Ta2NbCr5N4 (space group P4mm), neutral N monovacancy (next to 1 Cr, 4 Nb and 1 Ta), 48-atom cell, from the pure elements
functional: r2SCAN
remark: doubtful: it includes the strain energy of another functional's geometry
formation enthalpy: 2.71 eV

Hf2Zr2SSe7 (space group P3m1), neutral interstitial Hf, 48-atom cell, from the pure elements
functional: r²SCAN+rVV10
formation enthalpy: -0.81 eV

Ge3Si13 (space group P1), neutral Si monovacancy (site 2 of 7), 32-atom cell, Si-rich
functional: HSE06
remark: doubtful: it includes the strain energy of another functional's geometry
formation enthalpy: 3.97 eV

hP16-WB3, neutral W monovacancy (site 2 of 2), 48-atom cell, B-rich
functional: PBEsol
formation enthalpy: 4.01 eV

Zn4S2SeTe (space group I-4), neutral S-on-Se antisite defect, 32-atom cell, from the pure elements
functional: PET-OMat-S+D3(BJ) (machine-learned potential)
formation enthalpy: -0.32 eV

BaOs4Sb12 skutterudite, neutral Xe interstitial defect, 34-atom cell, from the pure elements
functional: r2SCAN
remark: doubtful: the cell, or its vacuum, may be too small for this result
formation enthalpy: 7.89 eV

Pt5PdTe12 (space group C2/m), neutral Te monovacancy (site 3 of 4), 36-atom cell, from the pure elements
functional: r²SCAN+D3(BJ)
formation enthalpy: 1.93 eV

Sr3BiS4 (space group I4/mmm), neutral H interstitial defect, 32-atom cell, from the pure elements
functional: PBEsol
remark: doubtful
formation enthalpy: 0.21 eV

Ca2AgCu4As3 (space group P-4m2), neutral Ca monovacancy, 30-atom cell, from the pure elements
functional: AM05
remark: doubtful: it includes the strain energy of another functional's geometry
formation enthalpy: 3.73 eV

La2Zn7Ga (space group P-4m2), neutral Zn monovacancy (site 3 of 5), 30-atom cell, from the pure elements
functional: r²SCAN+SOC
remark: doubtful: it includes the strain energy of another functional's geometry
formation enthalpy: 0.94 eV

HfIrCoAl (space group F-43m), neutral Co-on-Hf antisite defect, 32-atom cell, from the pure elements
functional: PBEsol
formation enthalpy: 2.44 eV

VZrCN (space group R-3m), neutral C monovacancy, 32-atom cell, from the pure elements
functional: PBEsol
formation enthalpy: 0.41 eV

MgGa3 (space group I4/mmm), neutral Mg monovacancy, 36-atom cell, Mg-rich
functional: r²SCAN+SOC
remark: doubtful: it includes the strain energy of another functional's geometry
formation enthalpy: 0.57 eV

Zr7CN6 (space group C2/m), neutral N monovacancy (site 2 of 3), 42-atom cell, from the pure elements
functional: SOGGA
remark: doubtful: it includes the strain energy of another functional's geometry
formation enthalpy: 3.19 eV

CdZn3S4 (space group Cm), neutral S monovacancy (site 1 of 4), 32-atom cell, from the pure elements
functional: HSE06
formation enthalpy: 3.42 eV

FeAl2 (space group Fddd), neutral Al monovacancy, 48-atom cell, Fe-rich
functional: PET-OMat-S (machine-learned potential)
formation enthalpy: 1.06 eV

Nb2Ga3Al3 (space group P-4m2), neutral Ga vacancy (site 3 of 3), 32-atom cell, from the pure elements
functional: WC
remark: doubtful: it includes the strain energy of another functional's geometry
formation enthalpy: 2.27 eV

Ba2AuGa3Ge4 (space group P-4m2), neutral Au-on-Ga antisite defect (5-fold site), 40-atom cell, from the pure elements
functional: r2SCAN
formation enthalpy: -0.51 eV

PdCuIn4 (space group I422), neutral N interstitial defect, 24-atom cell, from the pure elements
functional: r²SCAN+SOC
formation enthalpy: 0.99 eV

In2GaAl4As7 (space group R3m), neutral In vacancy (site 1 of 2), 42-atom cell, from the pure elements
functional: MACE-MPA-0 (machine-learned potential)
formation enthalpy: 2.29 eV

Y2Sc3InN6 (space group Pmm2), neutral Y vacancy (site 1 of 2), 24-atom cell, from the pure elements
functional: SevenNet-l3i5 (machine-learned potential)
formation enthalpy: 8.06 eV

Hf2TaMoSi2 (space group Pmc2_1), neutral Ta monovacancy, 24-atom cell, from the pure elements
functional: HSE06
remark: doubtful: it includes the strain energy of another functional's geometry
formation enthalpy: 3.81 eV

IrAgCu6 (space group P4/mmm), neutral Cu monovacancy (next to 2 Ag, 8 Cu and 2 Ir), 32-atom cell, from the pure elements
functional: HSE06
remark: doubtful: it includes the strain energy of another functional's geometry
formation enthalpy: 1.28 eV

MgZrPd2 (space group P4/mmm), neutral Pd-on-Mg antisite defect, 32-atom cell, from the pure elements
functional: HSE06
remark: doubtful: it includes the strain energy of another functional's geometry
formation enthalpy: 0.04 eV